DFT results

Task: estimate the r²SCAN result for NaLiZn3O4 (space group Cm).
Answer: stiffness matrix element C46 10.0 GPa